First-principles data

Ba$_{3}$N (space group P6$_{3}$/mcm), substitutional Y impurity at the Ba site (YBa), site fraction 1/18 by vdW-DF-C09 (remark: doubtful: it includes the strain energy of another functional's geometry) -> substitutional energy -0.58 eV
CoMnCTe (100) surface (space group Pmn2$_{1}$), 4.4 Å thick film by PBEsol -> net spin moment 0.58 μ_B/atom
CsCl-type cobalt monosilicide (110) surface, 7.8 Å thick film by LDA (remark: doubtful: it includes the strain energy of another functional's geometry) -> surface energy per unit area 1.26 J m⁻²
Sn$_{3}$ZnO$_{4}$ (space group Pmm2) by MACE-MPA-0+D3(BJ) (machine-learned potential) -> volume 18.0 Å3/atom
InAlAsSb (space group P222$_{1}$) by PET-OMat-S (machine-learned potential) -> formation energy per atom -0.21 eV per atom
Ag2S (space group Cmcm), (100) surface, 4.6 Å film by PBE -> E$_{vac}$ − E$_{CBM}$ 3.55 eV [expt.: Ag2S (P21/c): electron affinity 3.66 eV]
In2GaSbAs2 (space group P3m1), neutral As-on-Sb antisite, 24-atom cell, from the pure elements by PBE (remark: doubtful) -> E$_{f}$ -0.17 eV
B$_{3}$NP$_{2}$ (100) surface (space group Imm2), 4.5 Å thick film by HSE06 -> calculated bandgap energy 0.00 eV
LaAgF4 (space group R-3m), (11-20) surface, 8.3 Å film by PBEsol+D3(BJ) -> E$_{vac}$ − E$_{CBM}$ 2.43 eV
ScZnInO$_{4}$ (11$\bar{2}$0) surface (space group R3m), 8.5 Å thick film by PBE -> ionization potential (IP) 5.12 eV
MgCu$_{3}$ (space group R$\bar{3}$m) by EAM (force field) -> polycrystalline shear modulus in the Voigt-Reuss-Hill approximation 23.05 GPa, polycrystalline Young's modulus (Hill) 63.75 GPa, second-order elastic constant C$_{11}$ 127.6 GPa, second-order elastic constant C$_{12}$ 71.67 GPa, second-order elastic constant C$_{13}$ 65.42 GPa, second-order elastic constant C$_{33}$ 159.8 GPa
calcite-type magnesium carbonate, neutral O vacancy defect (VO), 40-site supercell, all Δμ = 0 relative to the elemental phases by r2SCAN -> E$_{f}$ 5.30 eV